Formula & Symmetry & Method & Remark & Bulk modulus K [GPa] \\
\hline
ordered Sb$_{2}$Se$_{1.5}$Te$_{1.5}$ & Pm & PET-OMAD-S+D3(BJ) (machine-learned potential) & - & 36 \\
Ge3Si5 & Amm2 & GFN1-xTB (tight binding) & - & 79 \\
ordered Hg$_{0.5}$Zn$_{0.5}$Se & P6$_{3}$mc & Stillinger-Weber (force field) & - & 59 \\
Cd2Hg3SeTe4 & Imm2 & PBEsol & - & 43 \\
LiGaGe & F-43m & vdW-DF-C09 & - & 54 \\
ordered Ba$_{0.5}$Sr$_{0.5}$F$_{2}$ & R$\bar{3}$m & PBE & - & 58 \\
NaAgN2O4 & Cm & PBE & - & 14 \\
Ti-Mo compound TiMo$_{2}$ & P2$_{1}$/m & PET-OMat-S (machine-learned potential) & - & 189 \\
RuNiGeSi & P21 & PBEsol & - & 203 \\
Ti2VCN2 & P3m1 & SevenNet-l3i5 (machine-learned potential) & - & 306 \\
Al$_{6}$AsP$_{2}$Sb$_{3}$ & Cm & PBE & - & 60 \\
ordered Zn$_{0.75}$Cd$_{0.25}$O & P$\bar{4}$3m & vdW-DF & doubtful: the result may have an error that comes from the set-up or the analysis & 94 \\